compound; symmetry; functional; heat of formation [eV/atom]
BaSc2Ag3; P4/mmm; vdW-DF2; -0.28